| Crystal | Symmetry | Case | Method | Remark | Result |
|---|---|---|---|---|---|
| Ir₃RhAl₆ | P3m1 | neutral missing aluminum atom (VAl) (site 3 of 6), relative to the pure elements, supercell of 30 atoms | PET-OMat-S (machine-learned potential) | - | E_f 3.3 eV |
| MoAl₅ | P6₃22 | manganese dopant on a molybdenum site (MnMo), 1 out of 6 | HISS | - | average DOS within approximately ±0.4 eV of the Fermi level 0.161 states/eV per atom |
| CaNiIn₄ | Cmcm | (110) facet, 12.7 Å thin film | DFT (r2SCAN) | - | work function φ 3.8 eV |
| Mn₂Sn₃O₈ | C2/m | nitrogen dopant on an oxygen site (NO) (next to 3 Sn), 1 out of 16 | DFT (r2SCAN) | - | lattice parameter a 10.17 Å; lattice parameter b 6.153 Å; lattice parameter c 5.413 Å; average distance from the impurity site to the 3 nearest atoms 2.060 Å; ΔV/V (per-atom volumes) -1.013 % |
| Sc₅Ru₄In | P4/mmm | - | DFT-PBEsol | - | E_f -0.5 eV atom⁻¹ |
| Ba₅AgZn₄ | P4/mmm | (110) facet, 5.7 Å thin film | DFT (r2SCAN) | - | average DOS within approximately ±0.2 eV of the Fermi level 1.044 states/eV per atom |
| Sc₄Rh₂AuCu | R3̄m | (101̄0) facet, 4.0 Å thin film | DFT (r2SCAN) | - | mean nearest-neighbour (NN) spacing 2.579 Å; slab thickness between the outermost nuclei 3.000 Å; separation of the closest pair of atoms 2.402 Å |
| Cd₂₆FeS₂₇ | Fm3̄m | - | DFT (r2SCAN) | doubtful: the moment doesn't fit the electron count, so bands are partly filled on this k-mesh | maximum local spin moment 3.853 Bohr magnetons |